hexagonal AsLiNa$_{2}$ in No. 194; DFT-r2SCAN; m$_{h}$* (ab plane) 0.75 m_e; c-axis hole effective mass 19 m_e
tetragonal IrMg$_{4}$Ni in No. 123; DFT-r2SCAN; d(log moment)/d(log volume) 5.55; B 64.0 GPa
orthorhombic As$_{3}$In$_{2}$Sn in No. 44; r²SCAN+rVV10; volume-normalized absorption cross section of a small nanosphere in water (400–700 nm) 8.8 μm²/μm³; volume-normalized absorption cross section of a small nanosphere in water (700–1350 nm) 7.7 μm²/μm³
trigonal BiKO$_{6}$Te in No. 149; DFT-r2SCAN; average Bader charge of K 0.90 e; average Bader charge of Bi 2.60 e; average Bader charge of Te 3.36 e; average Bader charge of O -1.14 e
tetragonal CdCu$_{2}$Se$_{4}$Si in No. 121; DFT-r2SCAN; electron effective mass in the ab plane 0.12 m_e; electron effective mass along c 0.12 m_e
trigonal CsPb$_{2}$RbSb$_{2}$ in No. 156; r²SCAN+rVV10 shifted to the HSE06 gap; theoretical onset energy in excess of the band gap E$_{g}$ 0.15 eV; energy at which direct absorption first reaches 10 per micrometre 1.50 eV; α$_{dir}$(589 nm) 30 per μm; ideal solar cell efficiency η (thickness L = 0.5 μm, direct absorption) 19.4 %
monoclinic Ag$_{2}$Se$_{8}$Sn$_{3}$ in No. 12; r²SCAN+rVV10; compression modulus 50 GPa
Pd3PtSe4 in P42/m; DFT-r2SCAN; Pd 4d PDOS at E$_{F}$ (states/eV/Pd atom) 0.028; Pt 5d PDOS at E$_{F}$ (states/eV/Pt atom) 0.051; Se 4p PDOS at E$_{F}$ (states/eV/Se atom) 0.045